Simulation summary

cubic LaPt (Fm-3m) by GGA-PBE → calculated density 10.14 g cm⁻³, decomposition energy (negative if stable) 33 meV per atom, E_coh per atom 6.02 eV/atom, electronic density of states at the Fermi level N(EF) 0.55 per eV per atom
cubic Cs2PoTeO6 (Fm-3m) by r2SCAN+rVV10 → calculated density 7.60 g cm⁻³, E_coh per atom 3.70 eV/atom
hexagonal ScPtSi (P-62m) by r2SCAN meta-GGA → calculated density 9.16 g cm⁻³, decomposition energy (negative if stable) 53 meV per atom, E_coh per atom 6.01 eV/atom, electronic density of states at the Fermi level N(EF) 0.39 per eV per atom
monoclinic RbAuZrTe3 (P2_1/m) by r2SCAN+rVV10 → calculated density 6.62 g cm⁻³, decomposition energy (negative if stable) -24 meV per atom, E_coh per atom 3.95 eV/atom